{"compound": "Ca2B2SiO7", "space_group": "P-421m", "system": "-1% uniaxial strain along [100]", "method": "LDA", "remark": "doubtful", "hole mass (harmonic mean over directions) [m_e]": 3.372}
{"compound": "NiAuSn₈", "space_group": "C222", "method": "r²SCAN", "lattice constant a [Å]": 6.444, "lattice constant b [Å]": 11.56, "lattice constant c [Å]": 6.474, "density [g/cm³]": 8.301, "mean distance to the nearest neighbour [Å]": 2.728, "shortest distance from Sn to its first shell of neighbours [Å]": 2.698}
{"compound": "Ge", "space_group": "P4₃2₁2", "system": "(100)-plane biaxial strain: +1.5%", "method": "HSE06", "reflectance at 589 nm [%]": 55.92, "refractive index at 589 nm": 6.078, "extinction coefficient at 589 nm": 2.248, "refractive index at 193 nm": 0.999, "extinction coefficient at 193 nm": 2.622, "experiment": "unstrained Ge (diamond, Fd-3m): refractive index = 4 (300 K)"}
{"compound": "RuNi₃Cu₄", "space_group": "Cmm2", "method": "MACE-MPA-0 (machine-learned potential)", "remark": "without LO-TO splitting", "highest zone-center phonon [cm⁻¹]": 252}
{"compound": "fcc Ru", "system": "(111)-plane biaxial strain: +1%", "method": "EAM (force field)", "energy relative to the unstrained cell [meV/atom]": 7.002, "mean in-plane stress, positive in tension [GPa]": 7.876}
{"compound": "Ca₂HfTiO₆", "space_group": "I4/m", "system": "under 6 GPa", "method": "PET-MAD-S 1.6+D3(BJ) (machine-learned potential)", "volume [Å³ per atom]": 11.5}
{"compound": "Li₂CdPbO₄", "space_group": "Imma", "system": "Imma atomic arrangement with 62% mixed pairs", "method": "r²SCAN", "volume [Å³ per atom]": 11.4}
{"compound": "BaSe₂S", "space_group": "P4̄2₁m", "method": "TASK", "electron effective mass [electron masses]": 0.67}
{"compound": "RhSn", "space_group": "Pnma", "method": "r²SCAN", "longest distance from Rh to its first shell of neighbours [Å]": 2.946}
{"compound": "PbCrF6", "space_group": "R-3m", "system": "on the lattice of PbRhF6", "method": "PBEsol", "density of states within about 0.2 eV of the Fermi level [states/eV per atom]": 0.807, "spin polarisation near the Fermi level [%]": 100, "largest spin moment on one atom [μB]": 1.921}
{"compound": "Mg₂ZnHgSe₄", "space_group": "Cm", "system": "uniaxially strained by +2% along [100]", "method": "MACE-MPA-0 (machine-learned potential)", "volume [Å³ per atom]": 27.4}
{"compound": "Hf₃AuN", "space_group": "Pm3̄m", "system": "(110)-plane biaxial strain: -1%", "method": "PET-OMat-S (machine-learned potential)", "energy relative to the unstrained cell [meV/atom]": 3.026, "mean in-plane stress, positive in tension [GPa]": -2.884}
{"compound": "IrAg₂CuAl₄", "space_group": "P3m1", "method": "r2SCAN-L", "volume [Å³ per atom]": 15.9}
{"compound": "NbCo", "space_group": "Pnma", "method": "HISS", "computed band gap [eV]": 0.00}
{"compound": "Mg2Zn2SSe3", "space_group": "R3m", "method": "HSE06", "computed smallest direct gap [eV]": 2.737}
{"compound": "Sr3Bi2Se6", "space_group": "R-3m", "system": "-1.2% uniaxial strain along [1-100]", "method": "rev-vdW-DF2", "hole mass (harmonic mean over directions) [m_e]": 0.562, "energy relative to the unstrained cell [meV/atom]": 0.789, "uniaxial stress, positive in tension [GPa]": -0.677}